{"compound": "bare ZnO(10-10) in the wurtzite structure", "system": "ordered monolayer of the carboxylic acid C13H26O2 (R-COOH → RCOO* + H*, R = dodecyl, H* on a surface anion), molecules packed at 4.47 per nm², 3 to a cell", "method": "BEEF-vdW on rev-vdW-DF2 geometries", "remark": "not checked against measurements", "reaction energy per molecule relative to the uncoated surface and gas-phase molecules (negative = favorable) [eV]": -2.56}
{"compound": "clean Al(111)", "system": "ordered monolayer of the amine C10H6F17N (R-NH2 → RNH2*, R = 1H,1H,2H,2H-perfluorodecyl), molecules packed at 3.63 per nm², 1 to a cell", "method": "r2SCAN+rVV10 on rev-vdW-DF2 geometries", "remark": "not checked against measurements; a thicker slab binds a little more weakly", "reaction energy per molecule relative to the uncoated surface and gas-phase molecules (negative = favorable) [eV]": -1.61}
{"compound": "clean Pt(111)", "system": "ordered monolayer of the phosphonic acid C18H39O3P (R-PO(OH)2 → RPO3H* + ½ H2, R = octadecyl), molecules packed at 4.28 per nm², 2 to a cell", "method": "optB88-vdW on rev-vdW-DF2 geometries", "remark": "not checked against measurements", "reaction energy per molecule relative to the uncoated surface and gas-phase molecules (negative = favorable) [eV]": -2.91}
{"compound": "β-Ga2O3, clean (010) surface", "system": "ordered monolayer of the amine C8H19N (R-NH2 → RNH2*, R = octyl), molecules packed at 1.46 per nm², 1 to a cell", "method": "r2SCAN+rVV10 on rev-vdW-DF2 geometries", "remark": "not checked against measurements; the uncoated surface has a lower, rebuilt form", "reaction energy per molecule relative to the uncoated surface and gas-phase molecules (negative = favorable) [eV]": -2.84}
{"compound": "bare WC(0001), ending in W", "system": "ordered monolayer of the amine C12H27N (R-NH2 → RNH2*, R = dodecyl), molecules packed at 5.47 per nm², 2 to a cell", "method": "BEEF-vdW on rev-vdW-DF2 geometries", "remark": "not checked against measurements", "reaction energy per molecule relative to the uncoated surface and gas-phase molecules (negative = favorable) [eV]": -1.20, "work function Φ of the uncoated substrate [eV]": 5.10}
{"compound": "bare Ag(111)", "system": "ordered monolayer of the carboxylic acid C13H23F3O2 (R-COOH → RCOO* + ½ H2, R = 12,12,12-trifluorododecyl), 3.97 molecules per nm², 2 per cell", "method": "r2SCAN+rVV10 on rev-vdW-DF2 geometries", "remark": "not checked against measurements", "reaction energy per molecule relative to the uncoated surface and gas-phase molecules (negative = favorable) [eV]": -1.45, "work function Φ of the uncoated substrate [eV]": 4.55}